Calculated properties

formula  space group  case  method  result
orthorhombic AlIn3NSb3  Amm2, no. 38  +1.5% shear strain between [010] and [001]  r2SCAN  lowest ω_opt(Γ) (< 0 if imaginary) 37.49 cm-1
NbMoSi4  C2/m  at 1.5 GPa  PBEsol  lowest ω_opt(Γ) (< 0 if imaginary) 198.0 cm-1
Sc3As2S  Immm  -2% biaxial strain in the (100) plane  PBEsol  lowest ω_opt(Γ) (< 0 if imaginary) 112.8 cm-1
triclinic YLaO4  P1, no. 1  +4.5% biaxial strain in the (010) plane, other dimensions held  PBEsol  lowest ω_opt(Γ) (< 0 if imaginary) 91.14 cm-1; mean electronic dielectric constant ε_∞ 4.240; zero-frequency electronic refractive index (directional average) 2.059
InGa5As6  P3m1  -  MACE-MPA-0+D3(BJ) (machine-learned potential)  lowest ω_opt(Γ) (< 0 if imaginary) 31.72 cm-1
trigonal RhKTe2  P-3m1, no. 164  -  PBEsol  lowest ω_opt(Γ) (< 0 if imaginary) 89.13 cm-1
CaMgTe2  R-3m  -  r2SCAN  lowest ω_opt(Γ) (< 0 if imaginary) 80.20 cm-1; average lattice thermal conductivity at 300 K 3.191 W/m-K; phonon thermal conductivity perpendicular to the c-axis at 300 K 2.921 W/m-K; c-axis component of the lattice thermal conductivity tensor at 300 K 3.731 W/m-K; direction-averaged lattice contribution to the thermal conductivity at 300 K with every element isotopically pure 3.248 W/m-K
L12 GaFe3  -  +2% biaxial strain in the (001) plane, other dimensions held  PET-OMat-S (machine-learned potential)  lowest ω_opt(Γ) (< 0 if imaginary) 169.7 cm-1